According to HSE, the Si$_{\mathrm{Zr}}$–Si$_{\mathrm{Zr}}$ complex in monoclinic zirconium dioxide (space group P2$_{1}$/c) (charge +1, spin 1/2, about C1 symmetry, nucleus: Zr with 7 O at 2.05 to 2.26 Å, 2.21 Å from the atom with the most spin) has a ⁹¹Zr nuclear quadrupole coupling constant (NQCC) of -42.7 MHz, a η of 0.21, an atomic spin population (Voronoi partitioning) of -0.013 electrons, a spin-up minus spin-down s occupation in the atom's PAW sphere of -0.002 electrons, a N$_{p}$↑ − N$_{p}$↓ in the atom's PAW sphere of -0.001 electrons and an atomic d spin population ρ$_{d}$ (PAW sphere) of -0.008 electrons.